First-principles data

wurtzite ZnO (P63mc), K on Zn's site, charge -1, no free-carrier scattering, 1e20 defects/cm³ by r2SCAN + T-matrix and Boltzmann transport (remark: this method missed its lab check on dopants that give free carriers; the defect's scattering is probably a little low) -> mode-averaged phonon-defect scattering rate at ν = 1.5 THz 11 ns⁻¹, mode-averaged phonon-defect scattering rate at ν = 2 THz 92 ns⁻¹, mode-averaged phonon-defect scattering rate at ν = 3 THz 55 ns⁻¹, mode-averaged phonon-defect scattering rate at ν = 4 THz 44 ns⁻¹
4H-SiC, Cl_{C} defect, 4H polytype, hexagonal (h) C site, neutral, 1 unpaired electron, 1e20 defects/cm³ by r2SCAN + T-matrix and Boltzmann transport (remark: this method missed its lab check; leaves out scattering by the defect's spin or reorientation) -> mode-averaged phonon-defect scattering rate at ν = 2 THz 0.19 ns⁻¹, mode-averaged phonon-defect scattering rate at ν = 3 THz 1.2 ns⁻¹, mode-averaged phonon-defect scattering rate at ν = 4 THz 5.4 ns⁻¹, mode-averaged phonon-defect scattering rate at ν = 6 THz 110 ns⁻¹, mode-averaged phonon-defect scattering rate at ν = 8 THz 170 ns⁻¹, mode-averaged phonon-defect scattering rate at ν = 12 THz 110 ns⁻¹
cubic BAs (F-43m, no. 216), Ni_{B} defect, charge +1, no free-carrier scattering, 1e20 defects/cm³ by r2SCAN + T-matrix and Boltzmann transport (remark: this method missed its lab check on dopants that give free carriers; rough, as its electronic state depends on the k-points) -> mode-averaged phonon-defect scattering rate at ν = 1.5 THz 6.5 ns⁻¹, mode-averaged phonon-defect scattering rate at ν = 2 THz 42 ns⁻¹, mode-averaged phonon-defect scattering rate at ν = 3 THz 240 ns⁻¹, mode-averaged phonon-defect scattering rate at ν = 4 THz 160 ns⁻¹, mode-averaged phonon-defect scattering rate at ν = 6 THz 79 ns⁻¹, mode-averaged phonon-defect scattering rate at ν = 8 THz 84 ns⁻¹
ZnInGaO4 (R3m, no. 160), Gd_{Ga} defect, ordered model, neutral, 1e20 defects/cm³ by PBEsol (partly with r2SCAN force constants) + T-matrix and Boltzmann transport (remark: the same calculation in r2SCAN missed its lab check; the real, disordered material conducts heat much less well) -> mode-averaged phonon-defect scattering rate at ν = 0.5 THz 0.018 ns⁻¹, mode-averaged phonon-defect scattering rate at ν = 1 THz 0.41 ns⁻¹, mode-averaged phonon-defect scattering rate at ν = 1.5 THz 4.1 ns⁻¹, mode-averaged phonon-defect scattering rate at ν = 2 THz 50 ns⁻¹, mode-averaged phonon-defect scattering rate at ν = 3 THz 62 ns⁻¹, mode-averaged phonon-defect scattering rate at ν = 4 THz 32 ns⁻¹
beta-Si3N4, Fe_{i} defect, neutral, 2 unpaired electrons, 1e20 defects/cm³ by HSE06 (partly with r2SCAN force constants) + T-matrix and Boltzmann transport (remark: the same calculation in r2SCAN missed its lab check; leaves out scattering by the defect's spin or reorientation; this method makes the pure crystal's conductivity far too high) -> mode-averaged phonon-defect scattering rate at ν = 2 THz 2.7 ns⁻¹, mode-averaged phonon-defect scattering rate at ν = 3 THz 200 ns⁻¹, mode-averaged phonon-defect scattering rate at ν = 4 THz 7.9 ns⁻¹, mode-averaged phonon-defect scattering rate at ν = 6 THz 14 ns⁻¹, mode-averaged phonon-defect scattering rate at ν = 8 THz 83 ns⁻¹, mode-averaged phonon-defect scattering rate at ν = 12 THz 90 ns⁻¹